Q: What does DFT-r2SCAN give for RhBiO₄ (I4₁md)?
A: The total magnetic moment per atom is 0.00 μB/atom.

Q: What does DFT-r2SCAN give for Mn₂Ba₂KAs₃ (Cmcm)?
A: The volume is 27.9 Å3/atom.

Q: What does DFT-r2SCAN give for CoPa₂C₂ (I4/mmm)?
A: The theoretical bandgap is 0.00 eV.

Task: estimate the DFT-r2SCAN result for AgZrO3 (P21).
Answer: volume 12.6 Å3/atom

Task: estimate the r2SCAN+rVV10 result for ZnHg₂O₃ (P2₁).
Answer: E_f -0.70 eV atom⁻¹

Task: estimate the DFT-PBEsol result for a (20-21)-oriented surface of Ta₂ZrN₂ (P6₃/mmc).
Answer: work function 3.72 eV

Task: estimate the derived from the RPA on the spins' coupling (on r2SCAN+U's orbitals) result for H₃O₂Fe₂As₄F₂₅ (Pmc2₁).
Answer: RPA stabilization energy of the lowest antiferro- or ferrimagnetic order over FM 202 meV per magnetic atom

Q: What does DFT-r2SCAN give for TaHfGa₂N₅ (Pmc2₁)?
A: The crystal density is 9.13 g/cm³, the decomposition energy (negative if stable) is 66 meV/atom and the cohesive energy Ec is 5.97 eV atom⁻¹.

Q: What does SCAN give for Cs4SiTe4 (P-43n)?
A: The E_f is -1.00 eV atom⁻¹.

Q: What does r2SCAN+rVV10 give for PtY₂Se₄ (P2₁2₁2₁)?
A: The crystal density is 6.78 g/cm³, the decomposition energy (negative if stable) is 156 meV/atom and the cohesive energy Ec is 5.18 eV atom⁻¹.

Q: What does DFT-r2SCAN give for WCs₄S₅ (P2₁/m)?
A: The E_f is -1.18 eV atom⁻¹.

Q: What does DFT-r2SCAN give for LiMgCr6GaC3 (Ama2)?
A: The volume is 12.2 Å3/atom.

Task: estimate the r2SCAN+rVV10 result for Zn3Te2Se (Cc).
Answer: bulk modulus 57 GPa

Q: What does the learned potential PET-MAD, at its own relaxed structure and not DFT's give for InLa₂N₃ (Cmc2₁)?
A: The volume after relaxation with a machine learning potential is 19.05 Å3/atom, the E_f (MLIP energies, MLIP-relaxed geometries) is -1.021 eV atom⁻¹ and the energy relative to competing phases from a machine-learning potential at its own optimized geometries is 90 meV/atom.

When PdTe (kotulskite, P63/mmc) is measured, the formation enthalpy is -37.7 kJ/mol, or -0.195 eV/atom (298.15 K).
Task: estimate the DFT-r2SCAN result for PdTe (P42/mmc).
Answer: E_f -0.29 eV atom⁻¹

Task: estimate the DFT-r2SCAN result for a (10-1)-oriented surface of Fe₅Mn₂ (P-1).
Answer: surface energy per unit area 2.06 J m⁻²

Task: estimate the DFT-r2SCAN result for NiCrC (Pnma).
Answer: total magnetic moment per atom 0.00 μB/atom

Task: estimate the DFT-r2SCAN result for Ga2N (P21).
Answer: E_f -0.40 eV atom⁻¹

Task: estimate the DFT-r2SCAN result for TiSi (Pnma) (spin polarization neglected).
Answer: volume 15.0 Å3/atom

Q: What does DFT-r2SCAN give for HgF₂ (P4₂/mnm)?
A: The total magnetic moment per atom is 0.00 μB/atom.

Task: estimate the DFT-r2SCAN result for Zn₃Ti₂Si (P6₃/mmc).
Answer: total magnetic moment per atom 0.00 μB/atom

Q: What does DFT-r2SCAN give for Zr5NbC5 (C2/m)?
A: The total magnetic moment per atom is 0.00 μB/atom.

Q: What does DFT-HSE06 give for TaCsS₄ (Cc)?
A: The total magnetic moment per atom is 0.00 μB/atom.

Task: estimate the DFT-r2SCAN result for ThBiAcO₆ (Imm2).
Answer: volume 14.8 Å3/atom

Q: What does DFT-HSE06 give for V₃Zn₂O₈ (P6₃mc) (remark: the magnetic order is undecided)?
A: The largest local moment is 0.79 μB, the magnetization is 0.25 T and the energy of the lowest non-ferromagnetic order relative to the ferromagnetic state is 0.0 meV per magnetic atom.

Q: What does DFT-r2SCAN give for AlScSiO₅ (P2₁/c)?
A: The theoretical minimum vertical gap between the valence and conduction bands is 5.25 eV.

Task: estimate the DFT-r2SCAN result for AlAuSi₂ (C2/m).
Answer: volume 18.9 Å3/atom

Task: estimate the DFT-r2SCAN result for CoTi₂Zr (Pnma).
Answer: total magnetic moment per atom 0.00 μB/atom

Task: estimate the r2SCAN+rVV10 result for chalcopyrite SnZnN₂ (I-42d).
Answer: crystal density 6.57 g/cm³, decomposition energy (negative if stable) 7 meV/atom and cohesive energy Ec 3.80 eV atom⁻¹

Task: estimate the DFT-r2SCAN result for Ga₃Ti₂Sc₃Li₂H₈ (P4/mmm).
Answer: total magnetic moment per atom 0.00 μB/atom

Q: What does r2SCAN+rVV10 give for a (001)-oriented surface of Li₇SbS₂ (Imm2) (remark: may be polar)?
A: The surface energy per unit area is 0.54 J m⁻².

Task: estimate the DFT-r2SCAN result for OsNbO4 (Pca21).
Answer: total magnetic moment per atom 0.00 μB/atom